DFT results

HSE06 hybrid DFT run on HfRuGe [Ima2] finished: density of states within about 0.4 eV of the Fermi level = 0.253 states/eV per atom
mBEEF run on Fe14CoCd [Cmmm] finished: density of states within about 0.4 eV of the Fermi level = 0.739 states/eV per atom, spin polarisation near the Fermi level = -61.28 %, largest spin moment on one atom = 2.756 μB
GGA-PBEsol run on Al11Ti5 [#99] finished: density of states within about 0.4 eV of the Fermi level = 0.480 states/eV per atom
HSE06 hybrid DFT run on TiRhP [Pnma], on the lattice of ZrRhP finished: density of states within about 0.4 eV of the Fermi level = 0.236 states/eV per atom
r²SCAN+D3(BJ) run on Nb2Se10Zr3 [#12] finished: density of states within about 0.4 eV of the Fermi level = 0.336 states/eV per atom
MS-PBEl run on CdMgSn4Y6 [#123] finished: density of states within about 0.4 eV of the Fermi level = 0.734 states/eV per atom
HSE06+D3(BJ) run on Sn3TaTe8 [#164] finished: density of states within about 0.4 eV of the Fermi level = 0.325 states/eV per atom
GGA-PBEsol run on Ag3PtZn [#8] finished: density of states within about 0.4 eV of the Fermi level = 0.315 states/eV per atom
HSEsol run on Cu12In3Sn [P4/mmm] finished: density of states within about 0.4 eV of the Fermi level = 0.232 states/eV per atom
LAK run on CuMoNbTi [#47] finished: density of states within about 0.4 eV of the Fermi level = 0.817 states/eV per atom
GGA-PBEsol run on Ba3Sc2HfO9 [P-3m1], -1% biaxial strain in the (0001) plane finished: density of states within about 0.4 eV of the Fermi level = 0.787 states/eV per atom, energy relative to the unstrained cell = 2.213 meV/atom, mean in-plane stress, positive in tension = -2.346 GPa
HSE06 hybrid DFT run on NbPdPtRh [#99] finished: density of states within about 0.4 eV of the Fermi level = 0.579 states/eV per atom